Computed values

Q: What does PET-OMAD-S (machine-learned potential) give for AlB₃As₄ [Imm2] (remark: doubtful: it includes the strain energy of another functional's geometry)?
A: The formation energy is 0.21 eV per atom.